Computed values

Calculations on a lanthanum–niobium defect pair (La_Zr–Nb_Zr) in m-zirconia (charge -1, spin 1/2, about C1 symmetry, nucleus: O with 1 Nb at 1.98 Å, 1 Zr at 2.01 Å and 1 La at 2.27 Å, 1.98 Å from the atom with the most spin) with r2SCAN on HSE06 geometries (remark: in a test radical the isotropic part was over 25% off the all-electron value) yield an isotropic ¹⁷O hyperfine coupling a of 1.08 MHz and an axial ¹⁷O hyperfine coupling b (A∥ = a + 2b) of -1.67 MHz. Calculations on silver replacing aluminum (Ag_Al) in α-alumina (charge -1, spin 1/2, about C1 symmetry, nucleus: O with 3 Al at 1.79 to 1.91 Å and 1 Ag at 2.08 Å, 2.08 Å from the atom with the most spin) with PBEsol on HSE06 geometries yield an isotropic ¹⁷O hyperfine coupling a of -15.0 MHz, an axial ¹⁷O hyperfine coupling b (A∥ = a + 2b) of -11.5 MHz, a quadrupole coupling eQVzz/h of ¹⁷O of 1.75 MHz and a net spin on the atom (in its Voronoi cell) of 0.066 electrons. Calculations on indium replacing hafnium (In_Hf) in orthorhombic HfO2 (hafnium oxide) in Pca2_1, no. 29 (charge +1, spin 1, about C1 symmetry, nucleus: O with 3 Hf at 2.04 to 2.25 Å, 2.42 Å from the atom with the most spin) with r2SCAN on HSE06 geometries (remark: a lower, rearranged state exists; the electron may be partly the host's own; in a test radical the isotropic part was over 25% off the all-electron value) yield an isotropic ¹⁷O hyperfine coupling a of -19.8 MHz and an axial ¹⁷O hyperfine coupling b (A∥ = a + 2b) of -18.6 MHz. With PBEsol on HSE06 geometries, we obtain for a sulfur–sulfur defect pair (S_O–S_O) in α-quartz silica in P3_221, no. 154 (charge +1, spin 1/2, about C2 symmetry, nucleus: O with 2 Si at 1.61 to 1.62 Å, 3.38 Å from the atom with the most spin, mean of 2 alike) an isotropic ¹⁷O hyperfine coupling a of -2.96 MHz, an axial ¹⁷O hyperfine coupling b (A∥ = a + 2b) of -0.93 MHz, a quadrupole coupling eQVzz/h of ¹⁷O of -5.09 MHz and a net spin on the atom (in its Voronoi cell) of 0.008 electrons. With DD-PBE0 on HSE06 geometries, we obtain for a carbon–vacancy defect pair (C_O–V_O) in β-gallium oxide (charge -1, spin 1/2, on the O site with 3 Ga at a mean 1.91 Å and the O site with 4 Ga at a mean 2.01 Å, about Cs symmetry, nucleus: O with 3 Ga at 1.89 to 1.93 Å, 7.4 Å from the atom with the most spin) (remark: this charge is never the stable one) an isotropic ¹⁷O hyperfine coupling a of -3.49 MHz, an axial ¹⁷O hyperfine coupling b (A∥ = a + 2b) of -0.61 MHz, a quadrupole coupling eQVzz/h of ¹⁷O of 5.47 MHz and a net spin on the atom (in its Voronoi cell) of 0.004 electrons. Calculations on a nitrogen–nitrogen defect pair (N_O–N_O) in alpha-quartz germanium dioxide in P3_121, no. 152 (charge +1, spin 1/2, about C1 symmetry, nucleus: O with 2 Ge at 1.73 to 1.74 Å, 3.84 Å from the atom with the most spin) with DD-PBE0 on HSE06 geometries yield an isotropic ¹⁷O hyperfine coupling a of -2.36 MHz, an axial ¹⁷O hyperfine coupling b (A∥ = a + 2b) of -2.69 MHz, a quadrupole coupling eQVzz/h of ¹⁷O of -7.84 MHz and a net spin on the atom (in its Voronoi cell) of 0.014 electrons. Calculations on a nitrogen–tantalum defect pair (N_O–Ta_Hf) in ordered Hf0.5Zr0.5O2 in Pc, no. 7 (polar orthorhombic phase, Hf and Zr in alternate (001) planes, charge -1, spin 1/2, on the O site with 2 Hf and 2 Zr at a mean 2.19 Å, about C1 symmetry, nucleus: O with 1 Hf at 2.01 Å, 1 Ta at 2.14 Å and 1 Zr at 2.15 Å, 2.14 Å from the atom with the most spin) with DD-PBE0 on HSE06 geometries yield an isotropic ¹⁷O hyperfine coupling a of -0.06 MHz, an axial ¹⁷O hyperfine coupling b (A∥ = a + 2b) of -3.09 MHz, a quadrupole coupling eQVzz/h of ¹⁷O of 2.13 MHz and a net spin on the atom (in its Voronoi cell) of 0.039 electrons.